Calculated properties

## BeCuS2 (P-4m2)
HSE06 results
remark: doubtful: it includes the strain energy of another functional's geometry
enthalpy of mixing ΔH_mix from the F-43m end members BeS and CuS: 41.70 meV atom⁻¹

## BeCu3S4 (P-43m, #215)
HSE06 results
remark: doubtful: it includes the strain energy of another functional's geometry
enthalpy of mixing ΔH_mix from the F-43m end members BeS and CuS: 12.60 meV atom⁻¹